First-principles data

Formula  Space group  System  Theory  Atomic volume [Å3/atom]
GeSi₆C₇  I4̄m2  under biaxial strain of -1% in the (100) plane  MACE-MPA-0+D3(BJ) (machine-learned potential)  10.4